DFT results

Formula	Space group	Case	Method	Remark	Result
otherwise H-terminated Si(111)	-	band of the bend of SiH bonded to three Si (2 modes per cell) at the reacting site after the step PH3(g) → PH2* + H* (at two neighbouring top atoms (bare Si and bare Si)), slab model with a cell area of 1.2 nm²	DFT-PBEsol	the product may have lower forms	harmonic vibrational frequency (intensity-weighted average) 590 cm-1
alpha-quartz SiO2	P3221	C on Si's site, charge +1, C1 symmetry, local vibrational mode: the highest of 2	PBEsol at r2SCAN's lattice	its lab check passed, but had no case like this	harmonic vibrational frequency 1512 cm-1